First-principles data

crystal, space group, system, theory, remark, result
Pt2GeP2S, Pca21, (100) surface, r²SCAN, -, E_surf 1.37 J/m^2
ordered Ga0.25Al0.75N, P3m1, -, r2SCAN+rVV10, -, E_f -1.43 eV/atom
Mg2AlTi9N12, R3m, -, r²SCAN, -, 633 nm reflectivity contrast between light polarizations 22 points; a* − b* 26
trisodium phosphate (Na3PO4), Pmn2_1, -, r²SCAN, without LO-TO splitting, top zone-centre optical mode 1041 cm^-1